DFT results

lithium caesium sulphate (CsLiSO₄) in F4̄3m by r2SCAN → conduction-band effective mass 0.60 m0
Cu4Si in Cmmm by PBEsol → minimum optical phonon frequency ω_min at the Γ point (imaginary modes negative) 77.94 cm^-1
Si₂CGe in P6₃mc, -0.75% biaxial strain in the (0001) plane by r2SCAN → (0001) out-of-plane strain 0.295 %
Ag₄Zn in Immm by r2SCAN (remark: without LO-TO splitting) → ω_max(Γ) 158 cm^-1